Cd2Sn2HgTe5 (space group P1, triclinic) by PBEsol -> computed band-gap energy 0.00 eV
Lu6As2Sb3Bi (space group C2/m, monoclinic), keeping the Y6As2Sb3Bi lattice by PBEsol -> computed band-gap energy 0.00 eV
Ag2HfWO6 (space group Fm-3m) by LDA -> computed band-gap energy 1.50 eV
Ti2FePdBi2 (space group I-42d, tetragonal), pressure: 2.5 GPa by SCAN -> computed band-gap energy 0.82 eV
LaAuGa2Al4 (space group P4/mmm, tetragonal) by PBEsol -> computed band-gap energy 0.00 eV
TiCu6Al6 (space group Immm, orthorhombic) by vdW-DF3-opt2 -> computed band-gap energy 0.00 eV
Cd2OSe (space group I-42d, tetragonal), pressure: 2 GPa by HSE06 -> computed band-gap energy 0.90 eV
ScAsS4 (space group I-4, tetragonal) by HISS+SOC -> computed band-gap energy 2.84 eV